two H trapped at one O vacancy in amorphous Ga–Zn–O with an Ga:Zn cation ratio of 5:1 was studied in HISS (remark: a learned potential made the glass; not checked against measurements), where its SD over sites of the vacancy-filling reaction energy per H atom, H₂ gas as source, charge 0 before and 0 after filling, EF = E_CBM equals 0.33 eV and its SD over sites of the vacancy-filling reaction energy per H atom, H₂ gas as source, charge +2 before and 0 after filling, EF = E_CBM equals 0.39 eV.

Within HISS, V_O–H complex with a single H in a-InGaZnO₄ (quenched at 3 K/ps) (remark: a learned potential made the glass; not checked against measurements) is found to have a SD over sites of the vacancy-filling reaction energy per H atom, H₂ gas as source, charge 0 before and +1 after filling, EF = E_CBM of 0.41 eV and a SD over sites of the vacancy-filling reaction energy per H atom, H₂ gas as source, charge +2 before and +1 after filling, EF = E_CBM of 0.69 eV.

H_O (one H on an O site) in amorphous In-Ga-Zn oxide with In:Ga:Zn = 1:2:1 was studied in HSE (remark: a learned potential made the glass; not checked against measurements), where its SD over sites of the vacancy-filling reaction energy per H atom, H₂ gas as source, charge 0 before and +1 after filling, EF = E_CBM equals 0.33 eV and its SD over sites of the vacancy-filling reaction energy per H atom, H₂ gas as source, charge +2 before and +1 after filling, EF = E_CBM equals 0.53 eV.

Within HSE, two H trapped at one O vacancy in amorphous In–Zn–O with an In:Zn cation ratio of 2:1 (remark: a learned potential made the glass; not checked against measurements) is found to have a SD over sites of the vacancy-filling reaction energy per H atom, H₂ gas as source, charge 0 before and 0 after filling, EF = E_CBM of 0.18 eV and a SD over sites of the vacancy-filling reaction energy per H atom, H₂ gas as source, charge +2 before and 0 after filling, EF = E_CBM of 0.54 eV.

Within HSE, two H trapped at one O vacancy in amorphous Ga–Zn–O with an Ga:Zn cation ratio of 2:1 (remark: a learned potential made the glass; not checked against measurements) is found to have a SD over sites of the vacancy-filling reaction energy per H atom, H₂ gas as source, charge 0 before and 0 after filling, EF = E_CBM of 0.13 eV and a SD over sites of the vacancy-filling reaction energy per H atom, H₂ gas as source, charge +2 before and 0 after filling, EF = E_CBM of 0.21 eV.

Within HSE, an O vacancy holding one H in amorphous In-Ga-Zn oxide (In:Ga:Zn = 3:1:2) (remark: a learned potential made the glass; not checked against measurements) is found to have a SD over sites of the vacancy-filling reaction energy per H atom, H₂ gas as source, charge 0 before and +1 after filling, EF = E_CBM of 0.47 eV and a SD over sites of the vacancy-filling reaction energy per H atom, H₂ gas as source, charge +2 before and +1 after filling, EF = E_CBM of 0.47 eV.

Within HISS, two H trapped at one O vacancy in amorphous Ga–Zn–O with an Ga:Zn cation ratio of 1:2 (remark: a learned potential made the glass; not checked against measurements) is found to have a SD over sites of the vacancy-filling reaction energy per H atom, H₂ gas as source, charge 0 before and 0 after filling, EF = E_CBM of 0.28 eV and a SD over sites of the vacancy-filling reaction energy per H atom, H₂ gas as source, charge +2 before and 0 after filling, EF = E_CBM of 0.40 eV.

H_O (one H on an O site) in amorphous In-Ga-Zn oxide with In:Ga:Zn = 1:1:2 was studied in HSE06 (relaxed in HSE06) (remark: a learned potential made the glass; not checked against measurements), where its SD over sites of the vacancy-filling reaction energy per H atom, H₂ gas as source, charge 0 before and +1 after filling, EF = E_CBM equals 0.35 eV and its SD over sites of the vacancy-filling reaction energy per H atom, H₂ gas as source, charge +2 before and +1 after filling, EF = E_CBM equals 0.48 eV.